Computed values

1. Na2 Ni3 O7 (P-1, no. 2): r2SCAN+U volume 10.7 Å³/atom